Simulation summary

* monoclinic Nb2PtSe2S4 (C2/m, No. 12): r2SCAN+rVV10 shear modulus G 25.3 GPa, Young's modulus E 64.6 GPa, Poisson's ratio (μ) 0.27, volumetric mass density 6.07 g/cm^3, bulk modulus B 36.1 GPa, universal anisotropy index A^U 4.6
* NbW6Mo (P4/mmm): r²SCAN shear modulus G 141 GPa, Young's modulus E 366 GPa, Poisson's ratio (μ) 0.29, volumetric mass density 16.7 g/cm^3, bulk modulus B 295 GPa, universal anisotropy index A^U 0.08
* hexagonal VRu3 (P63/mmc, No. 194): r²SCAN shear modulus G 117 GPa, Young's modulus E 309 GPa, Poisson's ratio (μ) 0.32, volumetric mass density 10.9 g/cm^3, bulk modulus B 293 GPa, universal anisotropy index A^U 0.03
* tetragonal YScAs (P4/nmm, No. 129): r²SCAN shear modulus G 58.3 GPa, Young's modulus E 142 GPa, Poisson's ratio (μ) 0.22, volumetric mass density 5.19 g/cm^3, bulk modulus B 82.9 GPa, universal anisotropy index A^U 0.14
* La2Ir2Zn3 (C2/m): r²SCAN shear modulus G 35.4 GPa, Young's modulus E 94.9 GPa, Poisson's ratio (μ) 0.34, volumetric mass density 10.1 g/cm^3, bulk modulus B 95.9 GPa, universal anisotropy index A^U 0.93
* rhombohedral Ag4Bi3InS8 (R-3m, No. 166): r²SCAN shear modulus G 14.5 GPa, Young's modulus E 40.6 GPa, Poisson's ratio (μ) 0.40, volumetric mass density 6.84 g/cm^3, bulk modulus B 67.4 GPa, universal anisotropy index A^U 3.1
* tetragonal AgInSnTe4 (I-4, No. 82): r2SCAN+rVV10 shear modulus G 14.9 GPa, Young's modulus E 38.3 GPa, Poisson's ratio (μ) 0.28, volumetric mass density 5.93 g/cm^3, bulk modulus B 29.4 GPa, universal anisotropy index A^U 0.94
* tetragonal SmCoGa5 (P4/mmm, No. 123): r²SCAN shear modulus G 61.4 GPa, Young's modulus E 151 GPa, Poisson's ratio (μ) 0.23, volumetric mass density 7.62 g/cm^3, bulk modulus B 93.9 GPa, universal anisotropy index A^U 0.06